Computed values

Nb3VCN3 [Pmm2, no. 25] was studied in PET-OMAD-S (machine-learned potential) (remark: without LO-TO splitting), where its top optical phonon equals 637 cm⁻¹.